compound & symmetry & method & E$_{form}$ [eV per atom] \\
\hline
trigonal Al$_{4}$Ba$_{5}$Ge$_{2}$O$_{7}$ & No. 163 & r2SCAN meta-GGA & -2.41 \\
Ag37Pb2 & P-3 & r2SCAN meta-GGA & 0.02 \\
MnIrSn & F-43m & r2SCAN meta-GGA & -0.33 \\
NiPtBe2 & P4/mmm & r2SCAN meta-GGA & -0.61 \\